First-principles data

## AgLaBaSe2S [Cmcm]
r2SCAN+rVV10 results
upper limit of the phonon spectrum: 266 cm⁻¹
mean phonon frequency: 126 cm⁻¹
Debye temperature ΘD based on the mean phonon frequency ⟨ω⟩: 241 K
largest phonon band gap: 33 cm⁻¹
zero-point vibrational energy (ZPVE): 23.3 meV atom⁻¹
specific heat cv at 298 K: 0.251 J/g·K

## NiCuF2 [R-3m]
r2SCAN+U+rVV10 results
remark: has imaginary modes; may be too low, without LO-TO splitting
upper limit of the phonon spectrum: 491 cm⁻¹

## Ba2WO5 [Pnma]
r2SCAN meta-GGA results
upper limit of the phonon spectrum: 846 cm⁻¹
maximum ωLO(Γ): 846 cm⁻¹
mean phonon frequency: 301 cm⁻¹
Debye temperature ΘD based on the mean phonon frequency ⟨ω⟩: 578 K
largest phonon band gap: 57 cm⁻¹
zero-point vibrational energy (ZPVE): 56.1 meV atom⁻¹

## Fe5Sr4BaO15 [P4/mmm]
r2SCAN+U results
remark: may be too low, without LO-TO splitting
upper limit of the phonon spectrum: 539 cm⁻¹